We ran r²SCAN on HSE06 geometries on Ge on N's site in wurtzite AlN (P63mc) (charge 0, spin 1/2, about C1 symmetry, nucleus: Al with 4 N at 1.87 to 1.90 Å, 4.83 Å from the atom with the most spin) (remark: rough, as it's sensitive to the k-mesh; the isotropic part lacks core polarization) and found that its a_iso(²⁷Al) is 7.82 MHz and its ²⁷Al dipolar hyperfine coupling b (A∥ = a_iso + 2b) is 1.79 MHz. When germanium incorporated on the aluminum sublattice (Ge_Al) in alpha-alumina (R-3c) (charge -2, spin 1/2, about C3 symmetry, nucleus: Al with 6 O at 1.78 to 2.00 Å, 4.04 Å from the atom with the most spin, mean of 3 alike) is calculated with HSE06 (remark: this charge is never the stable one; the isotropic part lacks core polarization), the a_iso(²⁷Al) is 2.84 MHz and the ²⁷Al dipolar hyperfine coupling b (A∥ = a_iso + 2b) is 0.36 MHz.